ωB97M-V without VV10//ωB97X-D3(BJ) gives gaseous PdCpH (name: (cyclopentadienyl)hydridopalladium) (remark: not checked against measurements) an average static electronic dipole polarizability of 13.7 Å³.